DFT results

Au2ZrAl (space group Fm-3m)
functional: r2SCAN+rVV10
mean atomic volume: 18 Å³ per atom

Ga1 Ir2 Y2 (space group Immm, No. 71)
functional: r2SCAN
mean atomic volume: 20 Å³ per atom

Zn16SbS15 (space group I-43m), no spin
functional: r2SCAN
mean atomic volume: 20 Å³ per atom

Al1 Au1 Sc1 (space group P-62c, No. 190)
functional: r2SCAN
mean atomic volume: 18 Å³ per atom